amorphous In-Zn-O with In:Zn = 5:1, In atom (bonded to 5 O; to 6 O without the defect; 2.38 Å from the defect) at an O vacancy (charge +2; the missing O was bonded to 3 In; nearest metals In at 2.3 Å, In at 2.4 Å, In at 2.4 Å, In at 3.2 Å and In at 3.5 Å) / LAK on r2SCAN geometries (remark: such values missed their lab check, which had only other elements; a learned potential made the glass) / ¹¹⁵In quadrupole coupling C_Q (eQV_zz/h) 218 MHz
V_Si near the polar-face nitrided SiO<sub>2</sub>–4H-SiC interface, 1.3 Å into the 4H-SiC from interface 2, the C face, (000-1), of 4H-SiC against nitrided SiO2, at a site bonded to 2 C + 2 N / HSE06 (remark: one site in one model) / total spin moment in charge state -4 0.00 μB / smallest N-C spacing across the vacancy for defect charge -4 3.42 Å
gas-phase dissociative electron attachment e⁻ + MgCp(SiMe3) → Mg(SiMe3) + Cp⁻ / PBE0-D3(BJ)//ωB97X-D3(BJ) (remark: not checked against measurements) / 0 K thermochemical limit for the reaction 1.76 eV
gallium nitride, substitutional zinc impurity at the gallium site adjacent to a substitutional iron impurity at the gallium site (ZnGa–FeGa), charge -1, spin 5/2, about Cs symmetry, nucleus: Ga with 4 N at 1.94 to 1.95 Å, 3.19 Å from the atom with the most spin, mean of 2 alike, the lower in isotropic coupling's size of 2 such / r2SCAN on HSE06 geometries (remark: the isotropic part lacks core polarization; in a test radical the isotropic part was over 25% off the all-electron value) / ⁶⁹Ga isotropic hyperfine coupling 6.99 MHz / ⁶⁹Ga anisotropic hyperfine parameter b (A∥ = a + 2b) 0.89 MHz
outward diffusion of F at the Al/Co-terminated CoAl(110) surface, the most weakly bound atom of an adsorbed layer of 10.3 F atoms/nm² (7 per cell), with the others left on the surface, from its most stable site 2.15 to 4.3 Å deep to that on the surface / BEEF-vdW on rescaled rev-vdW-DF2 geometries (remark: not checked against measurements; the saddle leads to a state with another adatom moved; not the effective barrier, as the route passes a lower minimum that would trap the atom) / E<sub>TS</sub> − E<sub>IS</sub> without zero-point energy 0.04 eV
Ru in P63/mmc, randomly placed S atoms on Ru sites, 12.0 per 100 lattice sites / PBEsol (remark: many defects may have changed form on relaxing) / shortest S–S distance 2.93 Å / closest S···Ru contact 2.18 Å / shortest Ru–Ru distance 2.46 Å
a-HfO<sub>2</sub> terminated by OH at an areal density of 6.7 nm⁻², band of the O-H stretch of OH bonded to two Hf (the higher in wavenumber of 2 such; one mode per cell) at the reacting site after the step O-HfCl3* + H2O → O-HfCl2(OH)* + HCl (earlier: HfCl4 binds at O-H and loses Cl as HCl), in-plane cell area of 1.2 nm² / r2SCAN+rVV10 (remark: such values missed their lab check in r2SCAN+rVV10; one small patch, and a learned potential made the glass; the product may have lower forms) / harmonic vibrational frequency 3848 cm-1 / anharmonic vibrational frequency in the Morse approximation 3663 cm-1 / harmonic frequency of the deuterated isotopologue (D replacing H) 2802 cm-1
adsorbed CH<sub>2</sub>CF<sub>2</sub> on Rh(100) / detailed balance with unit sticking on r2SCAN+rVV10//rev-vdW-DF2 (remark: the same calculation in rev-vdW-DF2 missed its lab check on binding energies) / log10 of the thermal desorption rate constant k<sub>des</sub> in s⁻¹ at 200 °C -0.8 / log10 of the thermal desorption rate constant k<sub>des</sub> in s⁻¹ at 300 °C 2.3 / log10 of the thermal desorption rate constant k<sub>des</sub> in s⁻¹ at 400 °C 4.4
Ni(tmeda)Cl<sub>2</sub>* + AlH<sub>2</sub>* -> Ni(tmeda)Cl* + AlH<sub>2</sub>Cl* on the Al-terminated (10-11) surface of Ni<sub>2</sub>Al<sub>3</sub>, tmeda: tetramethylethylenediamine / r2SCAN+rVV10//rev-vdW-DF2 (remark: this method puts whole depositions too far uphill) / surface reaction energy ΔE, each adsorbate in its own cell -0.45 eV
scandium trialuminide in Pm-3m, no. 221, scandium vacancy adjacent to a boron interstitial defect (V<sub>Sc</sub>–B<sub>i</sub>) / RPBE (remark: not checked against measurements) / ΔE<sub>f</sub> relative to the most stable B site (Al-rich limit set by E<sub>f</sub> = 0 for a native defect) 0.09 eV / ΔE<sub>f</sub> relative to the most stable B site (Sc-rich limit set by E<sub>f</sub> = 0 for a native defect) 2.32 eV / defect formation energy relative to the lowest-energy B site, with chemical potentials halfway between their extremes 1.21 eV
sapphire (alumina), substitutional zinc impurity at the aluminum site adjacent to a substitutional silicon impurity at the aluminum site (ZnAl–SiAl), charge +1, spin 1/2, about C1 symmetry, nucleus: O with 4 Al at 1.85 to 1.99 Å, 5.92 Å from the atom with the most spin / HSE06 / p contribution to the site's PAW-sphere spin magnetisation 0.021 electrons
oxygen-vacancy–nitrogen complex near the interface of an amorphous La<sub>2</sub>O<sub>3</sub> film on amorphous HfO<sub>2</sub>, in the amorphous HfO<sub>2</sub>, 0.5 Å away from interface 1 / HISS (remark: one site in one model; shallow levels aren't counted; includes a wider rearrangement of the stack; a more oxidized form may be more stable) / equilibrium trap charge state with E<sub>F</sub> at E<sub>v</sub> of a-La<sub>2</sub>O<sub>3</sub> 5 e / stable charge state with the Fermi level at the conduction band minimum of a-La<sub>2</sub>O<sub>3</sub> -1 e
amorphous In-Ga-Zn-O (In:Ga:Zn = 4:1:1), O atom (bonded to 3 In and 1 Zn; 2.86 Å from the defect) at an O vacancy with one H 3.5 Å away (charge -1; as H on metal; the missing O was bonded to 2 In and 1 Ga; the metals nearest to the vacant site are In at 1.7 Å, In at 1.8 Å, In at 2.1 Å, In at 3.0 Å and In at 3.6 Å) / LAK on r2SCAN geometries (remark: such values missed their lab check; a learned potential made the glass; it may ionize in a larger cell; metals trap two of the electrons, and in HSE06 such forms are almost never as stable as charge +1) / ¹⁷O quadrupole coupling C_Q (eQV_zz/h) 2.84 MHz
reaction NiCp(NO)(g) + 1/2 (CH3)3CNH2(g) → Ni(s) + 9/4 C2H4(g) + 3/2 HCN(g) + CO(g) / ωB97M(2) with measured sublimation enthalpies (remark: the same calculation in ωB97M-V missed its lab check) / 298 K reaction enthalpy 1.80 eV
(2,4-dimethylpentadienyl)(ethylcyclopentadienyl)ruthenium adsorbed on bare β-Mo2N(001), coverage 0.69 per nm², intact / r2SCAN+rVV10 (remark: partly dissociated, with a bond stretched by over 18%; the surface is metastable, as it has a lower form) / net atoms-in-molecules (Bader) charge on the adsorbate -1.66 e / ΔWF on adsorption -0.46 eV
bare (110)-oriented tantalum surface, surface Ta atom (bonded to H and 10 Ta, and to B of the adsorbate; 0.1 Å above the adsorbate-free surface's top heavy atom; one of 3 alike) beside the adsorbed product of the step BH3 → BH2* + H*, adsorbed at an areal density of 0.81/nm² / r2SCAN+rVV10 (remark: the product may have lower forms) / d_Ta-H 2.12 Å / length of the shortest tantalum–tantalum bond 2.82 Å / longest Ta–Ta bond length 3.38 Å / Ta–B bond length to the adsorbate 2.18 Å
OH⁻-induced Si-H bond rupture in the SiH<sub>2</sub>(CH<sub>3</sub>)-H cluster of hydrogen-rich SiC or SiCO in water, associative pathway, 3 additional explicit waters, etchant concentration 1 mol/L / ωB97M-V/SMD//B3LYP-D4 (remark: this method missed its lab check) / E<sub>el</sub>(reactant complex) − E<sub>el</sub>(separated reactants) -15.4 kJ/mol / ΔE<sub>elec</sub> of TS1 (Si-O formation) vs. separated reactants -3.5 kJ/mol / electronic energy change from the separated reactants to the first intermediate (adduct) -15.2 kJ/mol / E<sub>el</sub>(TS2, Si–H cleavage) − E<sub>el</sub>(separated reactants) 15.0 kJ/mol / ΔE<sub>el</sub>(separated reactants → IM2, bond broken and new group on the central atom) -12.7 kJ/mol / electronic energy change from the separated reactants to transition state 3 (hydrogen transfer) -2.2 kJ/mol
amorphous In<sub>2</sub>O<sub>3</sub>, O atom (bonded to 3 In; 3.48 Å from the defect) at an O vacancy (charge +2; the missing O was bonded to 3 In; nearest metals In at 2.0 Å, In at 2.1 Å, In at 2.2 Å, In at 3.4 Å and In at 3.6 Å) / HSE06 on r2SCAN geometries (remark: such values missed their lab check; a learned potential made the glass) / ¹⁷O quadrupole coupling C_Q (eQV_zz/h) 5.82 MHz
amorphous In-Ga-Zn-O (In:Ga:Zn = 2:3:1), O atom (bonded to 2 In and 1 Ga; 2.46 Å from the defect) at an O vacancy holding one H (charge -1; as H on metal; the missing O was bonded to 3 In and 1 Ga; nearest metals Ga at 2.0 Å, In at 2.3 Å, In at 2.3 Å, In at 2.4 Å and Ga at 2.8 Å) / r²SCAN (remark: not checked against measurements; a learned potential made the glass; it may ionize in a larger cell; metals trap two of the electrons, and in HSE06 such forms are almost never as stable as charge +1; includes a lasting rearrangement of the glass; without the cell's charged background, about 0.2 eV higher per unit of positive charge; with the core hole its sign may differ) / initial-state ΔBE(O 1s) vs. the O mean in the defect-free film -0.45 eV / O 1s binding energy shift in the initial-state approximation, relative to the same atom without the defect -0.31 eV
cobalt in P6<sub>3</sub>/mmc, no. 194, cleavage along a (0001) plane doped with Bi at Co sites, Bi areal density 4.78 nm⁻², i.e. 1 per 4 in-plane primitive cells, uncharged cell, interlayer spacing 1.98 Å at the cut / r2SCAN+rVV10 on rescaled PBEsol geometries (remark: not checked against measurements) / relaxed W<sub>sep</sub> (total for the two surfaces) 1.892 J/m2
gaseous Zn(EtCp)2, name: bis(ethylcyclopentadienyl)zinc / G0W0@ωB97X-D3(BJ)//ωB97X-D3(BJ) (remark: not checked against measurements) / E<sub>B</sub> of occupied level 8 (numbered from the HOMO, degenerate levels grouped) 13.1 eV / E<sub>B</sub> of occupied level 9 (numbered from the HOMO, degenerate levels grouped) 13.5 eV / E<sub>B</sub> of occupied level 10 (numbered from the HOMO, degenerate levels grouped) 13.6 eV / E<sub>B</sub> of occupied level 11 (numbered from the HOMO, degenerate levels grouped) 13.9 eV / E<sub>B</sub> of occupied level 12 (numbered from the HOMO, degenerate levels grouped) 14.3 eV / E<sub>B</sub> of occupied level 13 (numbered from the HOMO, degenerate levels grouped) 14.5 eV
monoclinic zirconia, substitutional selenium impurity at the oxygen site (SeO), O site surrounded by 3 Zr atoms averaging 2.09 Å away, m<sub>tot</sub>(q = +8) = 0 μB, m<sub>tot</sub>(q = +7) = 1 μB / HISS (remark: it has rearranged away from the named sites; one charge is never the lowest (negative U); an unsure charge correction; one vibration describes it poorly; the host also self-traps holes; such barriers missed their lab check, and real ones can be far lower) / classical hole capture barrier at charge +7 from the configuration coordinate diagram 0.04 eV / activation barrier for capture of a hole at charge +7, Marcus model 0.03 eV
elementary reaction cyclo[C(CH<sub>2</sub>CH<sub>3</sub>)(SiCl<sub>3</sub>)CHCHCHCH]_ads → cyclo[C(CH<sub>2</sub>CH<sub>3</sub>)(SiCl<sub>2</sub>)CHCHCHCH]_ads + Cl_ads over Ni/Si-terminated NiSi(010) (axis setting b < a < c) / rev-vdW-DF2 / TS Si···Cl distance (bond cleavage) 2.35 Å / modulus of the imaginary harmonic frequency of the transition structure on a rigid slab 112 cm-1 / total net Bader charge of the adsorbed species in the TS geometry -1.56 e / change in forward activation energy on including zero-point energy -0.05 eV
short-circuited Cr(001)/PbZr<sub>0.5</sub>Ti<sub>0.5</sub>O<sub>3</sub>(001)/Cr(001) capacitor with a tetragonal P4mm film, 16 cation planes thick, ending in (Zr,Ti)O2 below and PbO above, ordered alloy, bcc Cr strained to fit the film, abrupt single-domain model / r2SCAN+rVV10 (remark: not checked against measurements; carriers spilled into the film in r2SCAN+rVV10, so barriers and fields reflect a pinned band edge, not the interface) / top-electrode voltage that equalises the energies of the two polarisation states (to first order) -0.10 V